{"formula": "fluorinated monoclinic HfO2(-111) surface (18.3 F/nm²)", "case": "surface Hf atom (bonded to 5 F and O, and to O of the adsorbate; 0.8 Å below the adsorbate-free surface's top heavy atom) beside intact adsorbed acetylacetone (enol), coverage 0.76 per nm²", "xc": "r2SCAN on r2SCAN+rVV10 geometries", "remark": "the surface is metastable, as it has a lower form; a bond of the surface opens", "ground-state q_Bader(Hf) [e]": 2.80, "q_Bader(Hf) with the core hole (hole charge included) [e]": 2.97}